{"formula": "monoclinic HfO2", "sg": "P21/c", "case": "S on O's site next to S on O's site, charge -1, spin 1/2, on the O site with 3 Hf at a mean 2.08 Å and the O site with 3 Hf at a mean 2.08 Å, about C1 symmetry, nucleus: Hf with 7 O at 2.07 to 2.29 Å, 3.09 Å from the atom with the most spin", "xc": "PBEsol on HSE06 geometries", "Voronoi atomic spin population ρ [electrons]": 0.168}
{"formula": "4H-SiC", "sg": "P63mc, hexagonal", "case": "Si_{C}-C_{i} associate, 4H polytype, charge +1, spin 1/2, on the quasi-cubic site of C, about Cs symmetry, nucleus: Si with 1 C at 1.90 Å and 4 Si at 2.18 to 2.33 Å, part of the defect, 1.9 Å from the atom with the most spin", "xc": "HSE", "remark": "this charge is never the stable one", "Voronoi atomic spin population ρ [electrons]": 0.028, "l = 0 projected spin population in the atom's PAW sphere [electrons]": -0.003, "integrated p spin density inside the atomic PAW sphere [electrons]": -0.003, "d-projected spin magnetization within the atom's PAW sphere [electrons]": 0.014}